Compound, Symmetry, Case, Theory, net spin moment [μ_B/atom]
MnSb4, "C2/m, no. 12", -, RPBE, 0.53
MnBi2Se2Te2, R-3m, "sheet, 1 layer", DFT (LDA), 0.71